Computed values

Mo2 S1 Se3 (P3m1), neutral S_Se (site 1 of 3), 24-atom host supercell, chemical potentials taken from the elemental phases by LDA (remark: doubtful: it includes the strain energy of another functional's geometry) => defect formation energy -0.5 eV
Al2 Ga1 Li3 O6 (C2/m), neutral V_O (site 2 of 2), 48-atom host supercell, chemical potentials taken from the elemental phases by PBEsol => defect formation energy 6.0 eV
Hf1 N2 Nb1 (P3m1), neutral V_Nb, 36-atom host supercell, chemical potentials taken from the elemental phases by PBE (remark: doubtful: it includes the strain energy of another functional's geometry) => defect formation energy 2.6 eV
WMoS2Se2 (P-6m2), neutral Mo vacancy, 24-atom cell, from the pure elements by r²SCAN+D3(BJ) (remark: doubtful: it includes the strain energy of another functional's geometry) => defect formation energy 7.0 eV